Computed values

## lithium guanidinate (P21/c, No. 14)
r²SCAN+rVV10 results
energy of exfoliation: 28.1 meV/Å²
per-atom exfoliation energy: 31 meV per atom
single-layer ionization energy (IE): 4.37 eV
χ (monolayer): 0.59 eV

## cinnabar-type mercury selenide, interstitial Se
HSE06 results
remark: further charges may be stable
charge-state transition level (+2/0) referenced to the VBM: 0.42 eV
charge-state transition level (+2/0) under the CBM: 1.00 eV

## Ag2InGaSe4 (I-4, No. 82), In-site vacancy
HSE06 results
charge-state transition level (+2/+1) referenced to the VBM: 0.12 eV
charge-state transition level (+2/+1) under the CBM: 1.06 eV
charge-state transition level (+1/0) referenced to the VBM: 0.34 eV
charge-state transition level (+1/0) under the CBM: 0.84 eV
charge-state transition level (-2/-3) referenced to the VBM: 1.03 eV
charge-state transition level (-2/-3) under the CBM: 0.16 eV

## ordered W0.5Mo0.5Se2 (Cmm2, No. 35), substitutional Ni on the W site, in the growth that favours it most
r²SCAN+rVV10 with HSE06 band edges results
remark: further charges may be stable
E_f(q = -4, EF = E_VBM): 7.52 eV

## hexagonal lithium phosphide (P63/mmc, No. 194), P-site vacancy, in the growth that favours it most
r²SCAN with HSE06 band edges results
remark: further charges may be stable
defect formation enthalpy with the Fermi energy at midgap: 0.00 eV

## Ba6RhIn (C2/m)
r²SCAN+rVV10 results
formation energy per atom: -0.19 eV atom⁻¹

## Y4CuTe2Se (P2/m), (001) surface, ending in half a plane of Te over 2 Y
r²SCAN+rVV10 results
tensile surface stress τ averaged over in-plane directions: 0.5 N/m

## palladosilicide (palladium silicide), (10-10) slab, terminated by Pd over Si
r2SCAN results
surface energy per unit area: 1.54 J/m^2

## (110) C8H10BaN2O7 surface (C2/c, No. 15), terminated by H over BaHO, from the bulk band edges
HSE06 results
valence band maximum below the vacuum level: 6.35 eV

## scheelite-type lutetium orthovanadate (I41/a, No. 88), Lu-on-vanadium antisite
r²SCAN with HSE06 band edges results
charge-state transition level (-1/-2) referenced to the VBM: 1.64 eV
charge-state transition level (-1/-2) under the CBM: 2.54 eV

## BaSi7P10 (P1, No. 1), H interstitial, in the growth that favours it most
r²SCAN with HSE06 band edges results
remark: further charges may be stable
E_f(q = +1, EF = E_VBM): -0.07 eV
E_f(q = -1, EF = E_VBM): 2.62 eV

## MgSi2B12 (Pnma), interstitial H
DD-RSH-CAM results
charge-state transition level (+1/-1) referenced to the VBM: 1.85 eV
charge-state transition level (+1/-1) under the CBM: 0.89 eV